First-principles data

| Formula | Symmetry | Case | Method | Result | lab value |
|---|---|---|---|---|---|
| AuHf2 | I4/mmm | - | r²SCAN | n(Hf 5d) per atom summed over filled states 3.1; barycentre of the filled part of the Hf 5d band referenced to the Fermi energy -1.93 eV; n(Au 5d) per atom summed over filled states 9.5; barycentre of the filled part of the Au 5d band referenced to the Fermi energy -5.36 eV | - |
| Sc4GeTe3 | I4/mmm | - | r²SCAN | reflectance at a wavelength of 450 nm 36 %; reflectance at a wavelength of 550 nm 35 %; reflectance at a wavelength of 633 nm 35 %; reflectance at a wavelength of 650 nm 35 % | - |
| Sr4AuBi2Sb2 | C2/m | 121Sb Mössbauer spectrum | r2SCAN+rVV10 | chemical isomer shift of antimony with respect to InSb 1.00 mm/s; e²qQ for Sb -8.98 mm/s; zz component of the Sb electric-field-gradient tensor in its principal axis system 20.5 ×10²¹ V/m²; EFG asymmetry parameter η at the Sb site 0.10 | - |
| BiBa4O6 | R-3c | - | r²SCAN | ⟨q_Bader⟩(Ba) 1.53 e; ⟨q_Bader⟩(Bi) 1.96 e; ⟨q_Bader⟩(O) -1.35 e | - |
| OsAcNaO6 | P312 | - | HSE | computed Eg 2.21 eV | - |
| In6Y2La | P6/mmm | - | r²SCAN | volume-normalized absorption cross section of a small nanosphere in water (400–700 nm) 14 μm²/μm³; volume-normalized absorption cross section of a small nanosphere in water (700–1350 nm) 4.7 μm²/μm³ | - |
| ZrH2P2O6 | P-3m1 | - | r2SCAN+rVV10 | bulk elastic modulus 45 GPa | - |
| AgPd3 | Pmm2 | - | r²SCAN | μ0M 0.044 T; spin polarization at the Fermi level -17 % | - |
| FeZnNa4O6 | C2 | - | r2SCAN+U | volume per atom 10.8 Å³ per atom | - |
| Rb7H5S | Cmcm | - | r2SCAN+rVV10 shifted to the HSE06 gap | RI (long-wavelength limit) 1.69; high-frequency dielectric constant 2.84; 589 nm refractive index 1.75; optical anisotropy Δn in the long-wavelength limit 0.018; refractive-index anisotropy at 589 nm 0.025; Abbe's number 15 | - |
| TiGeO4 | P21/c | - | r2SCAN+SOC | bandgap (r2SCAN, SOC included) 1.95 eV | - |
| Cs5SiAs3 | Pnma | - | r2SCAN+rVV10 | zz component of the Si electric-field-gradient tensor in its principal axis system 5.27 ×10²¹ V/m²; EFG asymmetry parameter η at the Si site 0.08 | - |
| PtSrGeO6 | P-31c | - | r²SCAN | E_form -1.52 eV atom⁻¹ | - |
| TlTm2CuS4 | Cmcm | - | r²SCAN | me* 0.63 m0 | - |
| FeK2Cl2F2 | C2/m | - | r2SCAN+U | me* 1.40 m0 | - |
| GaMg7 | I4/mmm | - | r²SCAN | shear modulus G 23.5 GPa; elastic modulus 59.6 GPa; Poisson coefficient 0.27; crystallographic density Dx 2.33 g cm⁻³; bulk modulus (K) 42.5 GPa; A^U 0.41 | - |
| Zr3Fe2Si4 | C2/m | - | r²SCAN | E_form -0.70 eV atom⁻¹ | - |
| Cr2AcKO8 | P-3m1 | - | HSE | computed Eg^dir 4.29 eV; computed energy gap including spin-orbit interaction 4.27 eV; computed smallest direct gap including spin–orbit coupling (SOC) 4.27 eV | - |
| GaPtZrSc | Amm2 | - | r²SCAN | width of the photon-energy range with hyperbolic dispersion 0.00 eV; average interband ε₂ between 800 and 2500 nm 37 | - |
| Sc5Pd4Al | P4/mmm | - | r²SCAN | g(EF) 0.61 per eV per atom | - |
| W2CrIr9 | P4/mmm | - | r²SCAN | on-site magnetic moment m_W 0.14 μ_B; on-site magnetic moment m_Cr 2.87 μ_B | - |
| C13H10BrNO2 | P-1 | - | r2SCAN+rVV10 | dE_g/dP -99.3 meV/GPa; computed volume deformation potential of the band gap aV 1.17 eV; computed hydrostatic deformation potential of the lowest direct gap (dE/d ln V) 1.11 eV; bulk modulus (K) 11.8 GPa | - |
| Mg4IrPt3 | P4/mmm | - | r²SCAN | Ir 5d partial density of states at the Fermi level per eV per Ir atom 0.21; Pt 5d partial density of states at the Fermi level per eV per Pt atom 0.14 | - |
| NbTa2Ti5 | Fmm2 | - | r²SCAN | first-neighbor distance r(Ti–Nb) 2.79 Å; first-neighbor distance r(Ti–Ta) 2.79 Å; minimum Ti–Ti interatomic distance 2.80 Å | - |
| PaCo2CsO6 | Cmcm | - | r2SCAN+U | me* 15.00 m0 | - |
| IrRu2V | Imm2 | - | HSE | computed Eg 0.00 eV | - |
| In2Zn15Sr2 | R-3m | - | r²SCAN | In quadrupolar coupling constant CQ (absolute value) 136 MHz; maximum indium nuclear quadrupole resonance (NQR) frequency 22.7 MHz | - |
| Pt6Ge2Si | P-62m | - | r²SCAN | Drude plasma frequency 3.93 eV; RMS Fermi velocity 6.61 ×10⁵ m/s; ρλ 21.6 ×10⁻¹⁶ Ω m²; lowest Drude plasma frequency 3.69 eV; maximum Drude plasma frequency 4.38 eV; resistivity × MFP along the best axis 16.8 ×10⁻¹⁶ Ω m² | - |
| orthorhombic FeEuO3 | - | - | r2SCAN+U | electron effective mass along the c axis 8.2 m0; electron effective mass along the b axis 10 m0; conduction-band effective mass along a 12 m0 | - |
| α′H-Ca2SiO4 | Pnma | - | r²SCAN | convex hull distance ΔE_hull 40 meV per atom; E_coh per atom 6.17 eV atom⁻¹; crystallographic density Dx 3.15 g cm⁻³ | density 2.97 g/cm³ (γ (olivine structure), 293 K) |
| TlHgAuS2 | P2/c | - | r2SCAN+rVV10 | energy offset between the first and second valence bands 0.49 eV | - |
| FeCoF6 | P-1 | - | r2SCAN+U | stiffness coefficient c11 57.3 GPa; stiffness coefficient c12 -14.4 GPa; stiffness coefficient c13 26.4 GPa; stiffness coefficient c22 60.6 GPa; stiffness coefficient c23 27.9 GPa; stiffness coefficient c33 114 GPa | - |